Computed values

Within HSE, CsGaOF2 in Pbcm is found to have a calculated VBM–CBM gap of 5.49 eV.
Gd2O3 in C2/m was studied in r²SCAN, where its shear modulus equals 59 GPa and its modulus of elasticity equals 156 GPa. When Gd2O3 (cubic, Ia-3) is measured, the Young's modulus is 124 GPa. When Gd2O3 (monoclinic, C2/m) is measured, the shear modulus is 58 GPa (polycrystal, 293 K, zero porosity, read from graph).
Within r2SCAN+U, AlCr(BO3)2 in R-3 (temperature: 300) is found to have a Γ_4ph/Γ_total of heat-carrying phonons at 300 K (r2SCAN+U, BTE) of 2.4 % and a phonon mean free path at 50% cumulative lattice thermal conductivity at 300 K (BTE, r2SCAN+U) of 57.9 nm.
Within r²SCAN, TiGe2O6 in P-31m is found to have a net magnetic moment μ of 0.00 μB/atom.